Simulation summary

compound, space group, theory, remark, result, measured
Br4IInMn, "C2/m, No. 12", r2SCAN+U+rVV10, -, calculated smallest valence-to-conduction band separation at the same k-point 2.57 eV; calculated band-gap energy (incl. SOC) 2.49 eV, -
Ca2SbF, Cmce, HSE06, -, calculated smallest valence-to-conduction band separation at the same k-point 1.67 eV; calculated band-gap energy (incl. SOC) 1.58 eV; calculated smallest direct gap including spin–orbit coupling (SOC) 1.64 eV, -
Na2ZrS3, C2/m, HSE06, -, calculated smallest valence-to-conduction band separation at the same k-point 2.86 eV; calculated band-gap energy (incl. SOC) 2.68 eV, -
Mo2O9PrSb, "C2/c, No. 15", HSE06, 4f levels left out, calculated smallest valence-to-conduction band separation at the same k-point 4.34 eV; calculated band-gap energy (incl. SOC) 4.29 eV; calculated smallest direct gap including spin–orbit coupling (SOC) 4.33 eV, -
Br6CeNi, "P-31m, No. 162", r2SCAN+U+rVV10, -, calculated smallest valence-to-conduction band separation at the same k-point 1.14 eV, -
Cl3Gd2N, "Pbcn, No. 60", HSE06, -, calculated smallest valence-to-conduction band separation at the same k-point 4.77 eV, -
AsBaO6Sb, "P312, No. 149", r2SCAN, -, calculated smallest valence-to-conduction band separation at the same k-point 4.04 eV; calculated band-gap energy (incl. SOC) 3.89 eV, -
CoIrSb2Zr2, "Pm, No. 6", r2SCAN, -, calculated smallest valence-to-conduction band separation at the same k-point 1.24 eV; calculated band-gap energy (incl. SOC) 1.01 eV, -
Ca2FeO4, "Pbam, No. 55", HSE06, -, calculated smallest valence-to-conduction band separation at the same k-point 0.91 eV, -
C32H34N4O2, P-1, HSE06, -, calculated smallest valence-to-conduction band separation at the same k-point 1.97 eV, -
LiPbRbSe2, "C2/m, No. 12", HSE06, -, calculated smallest valence-to-conduction band separation at the same k-point 2.15 eV; calculated band-gap energy (incl. SOC) 1.88 eV; calculated smallest direct gap including spin–orbit coupling (SOC) 1.95 eV, -
Al2Se3, Pnma, HSE06, -, calculated smallest valence-to-conduction band separation at the same k-point 3.20 eV; calculated band-gap energy (incl. SOC) 3.10 eV, "Al2Se3 (defect wurtzite, P63mc): band gap 3.1 eV (300 K)"
AgCuFe2O4, "P-6m2, No. 187", r2SCAN+U, -, calculated smallest valence-to-conduction band separation at the same k-point 1.13 eV, -
Na4UMo4O16, I41/a, r2SCAN+U, -, calculated smallest valence-to-conduction band separation at the same k-point 1.68 eV; calculated band-gap energy (incl. SOC) 1.48 eV, -
Br8In2KU, "P2/m, No. 10", HSE06, -, calculated smallest valence-to-conduction band separation at the same k-point 0.38 eV, -
ordered Zr0.5Ti0.5F3, "R-3m, No. 166", HSE06, -, calculated smallest valence-to-conduction band separation at the same k-point 1.92 eV, -
La4N2PtTe2, "C2/m, No. 12", r2SCAN+rVV10, -, calculated smallest valence-to-conduction band separation at the same k-point 1.10 eV; calculated band-gap energy (incl. SOC) 0.90 eV, -
CuNiO2, "C2/m, No. 12", r2SCAN+U, -, calculated smallest valence-to-conduction band separation at the same k-point 1.59 eV, -
Sr3TaN3, P63/m, r2SCAN, -, calculated smallest valence-to-conduction band separation at the same k-point 1.24 eV; calculated band-gap energy (incl. SOC) 1.19 eV, -
EuHo2S4, "Pnma, No. 62", HSE06, 4f levels left out, calculated smallest valence-to-conduction band separation at the same k-point 1.65 eV, -
Sr2LaF8, Immm, r2SCAN, -, calculated smallest valence-to-conduction band separation at the same k-point 1.18 eV, -
BiBrMoO4, "C2/m, No. 12", HSE06, -, calculated smallest valence-to-conduction band separation at the same k-point 3.67 eV; calculated band-gap energy (incl. SOC) 3.13 eV; calculated smallest direct gap including spin–orbit coupling (SOC) 3.13 eV, -
ordered K0.625Na0.375Br, "R-3m, No. 166", HSE06, -, calculated smallest valence-to-conduction band separation at the same k-point 5.51 eV; calculated band-gap energy (incl. SOC) 5.33 eV; calculated smallest direct gap including spin–orbit coupling (SOC) 5.33 eV, -
Na2CeSnCl8, P2/m, HSE06, -, calculated smallest valence-to-conduction band separation at the same k-point 2.44 eV, -